First-principles data

- pristine TiN(100), ordered monolayer of the carboxylic acid C7H6O2 (R-COOH → RCOO* + ½ H2, R = phenyl), 3.2 molecules per nm², 2 per cell: BEEF-vdW on rev-vdW-DF2 geometries (remark: this kind of calculation missed its lab check; such changes were mostly too negative) work function shift relative to the uncoated surface 0.00 eV
- bare W(110) surface, ordered monolayer of the phosphonic acid C12H27O3P (R-PO(OH)2 → RPO3* + H2, R = dodecyl), 4.04 molecules per nm², 2 per cell: optB88-vdW on rev-vdW-DF2 geometries (remark: this kind of calculation missed its lab check; such changes were mostly too negative; noisy by about 0.05 eV) work function shift relative to the uncoated surface -1.65 eV